r2SCAN+U predicts that VTmO₄ in I4₁/amd (remark: 4f moments left out) has a total magnetic moment per atom of 0.00 Bohr magnetons per atom.

r2SCAN, intrinsic part, bands filled at 300 K predicts that CoTlTe₂ in P3̄m1 has a SHC for spin along the spin-current direction (r2SCAN) of 50 ħ/e S/cm and a σSH (r2SCAN) of 72 ħ/e S/cm.